With r2SCAN+rVV10, we obtain for K2Ag2ZrTe4 in C222 a magnetic moment of 0.00 μB per atom.
With r²SCAN, we obtain for CuSe in P-3m1 a magnetic moment of 0.00 μB per atom.
Calculations on Mg3As2 (magnesium arsenide) in P-4m2, #115 with r²SCAN yield a magnetic moment of 0.00 μB per atom.
With PBE, we obtain for BaLa4Sb2 in P4/mmm, #123 a magnetic moment of 0.00 μB per atom.
Calculations on La2Os in I4/mmm, #139 with PBE yield a magnetic moment of 0.00 μB per atom.
With r2SCAN+rVV10, we obtain for 1T-tantalum disulfide in P-3m1, #164 a magnetic moment of 0.00 μB per atom.
Calculations on Ca2AlTaO6 in R-3, #148 with r²SCAN yield a magnetic moment of 0.00 μB per atom.
Calculations on K3ScBr6 in P21/c with HSE06 yield a magnetic moment of 0.00 μB per atom.
Calculations on ordered Hf0.5Ti0.5N in P6_3/mmc, #194 with r²SCAN yield a magnetic moment of 0.00 μB per atom.
Calculations on olivine lithium magnesium phosphate with r²SCAN yield a magnetic moment of 0.00 μB per atom.
With r2SCAN+rVV10, we obtain for NiS2 (nickel disulfide) in Fd-3m, #227 a magnetic moment of 0.00 μB per atom.
With r²SCAN, we obtain for Ca3SiO5 (tricalcium silicate) in P4/ncc, #130 a magnetic moment of 0.00 μB per atom.
With r2SCAN+rVV10, we obtain for LaH2 (lanthanum dihydride) in P-3m1, #164 a magnetic moment of 0.17 μB per atom.
Calculations on BiPtTe in P213 with r²SCAN yield a magnetic moment of 0.00 μB per atom.
Calculations on LaBO3 (lanthanum borate) in R-3c, #167 with r2SCAN+rVV10 yield a magnetic moment of 0.00 μB per atom.
With PBEsol, we obtain for MgIrPtSi2 in P4/nmm, #129 a magnetic moment of 0.00 μB per atom.
With r²SCAN, we obtain for scotlandite (lead sulfite) a magnetic moment of 0.00 μB per atom.
Calculations on AlSbO4 (aluminum antimonate) in P-42_1m, #113 with r²SCAN yield a magnetic moment of 0.00 μB per atom.
Calculations on B2 neptunium monotelluride with r2SCAN+rVV10 yield a magnetic moment of 2.46 μB per atom.
With r2SCAN+rVV10, we obtain for TmCuTe2 in P3m1 (remark: 4f moments left out) a magnetic moment of 0.00 μB per atom.
Calculations on Sr2NiZrO6 in R-3, #148 with r2SCAN+U yield a magnetic moment of 0.00 μB per atom.
Calculations on BeCN2 in Pmc2_1, #26 with r2SCAN+rVV10 yield a magnetic moment of 0.00 μB per atom.
With r²SCAN, we obtain for CsLiWO4 (cesium lithium tungstate) in P2_1/c, #14 a magnetic moment of 0.00 μB per atom.
Calculations on ZrNi2Al5 in I4/mmm with r²SCAN yield a magnetic moment of 0.00 μB per atom.
Calculations on PbP2O7 in R-3, #148 with r2SCAN+rVV10 yield a magnetic moment of 0.00 μB per atom.
With r2SCAN+rVV10, we obtain for KCd4P3 in P4/mmm, #123 a magnetic moment of 0.00 μB per atom.
With HSE06, we obtain for ordered BeTe0.5Se0.5 in Pna2_1, #33 a magnetic moment of 0.00 μB per atom.
With r²SCAN, we obtain for TiRe4OsN2 in P-6m2, #187 a magnetic moment of 0.00 μB per atom.
With PBE, we obtain for Ti2Os in I4/mmm, #139 a magnetic moment of 0.00 μB per atom.
Calculations on Cu3TaTe2Se2 in Cmm2, #35 with HSE06+D3 yield a magnetic moment of 0.00 μB per atom.
Calculations on Ba2CaAl2Ge2 in Immm, #71 with PBE yield a magnetic moment of 0.00 μB per atom.
Calculations on Ba2TeCl2 in P-3m1 with r2SCAN+rVV10 yield a magnetic moment of 0.00 μB per atom.